Simulation summary

| Compound | Symmetry | System | Functional | Computed band gap [eV] |
|---|---|---|---|---|
| CdHgSSe | R3m | (11-20) surface, 8.4 Å film | LDA | 0.9 |